First-principles data

Compound  Case  Theory  Remark  Length of the shortest Ga–Se bond at the 4-coordinated Ga site [Å]  Longest Ga–Se bond distance at the 4-coordinate Ga site [Å]  Ga–Te distance, CN(Ga) = 6 [Å]  Ga–Se distance, CN(Ga) = 6 [Å]
α-In2Se3-type Ga2Se2Te QL, atomic order Se-Ga-Se-Ga-Te (bottom first)  relaxed from polar initial positions, fourfold metal on the lower side, sixfold on the upper  r2SCAN+rVV10  not checked against measurements; another form is lower than the polar one  2.33  2.50  2.67  2.74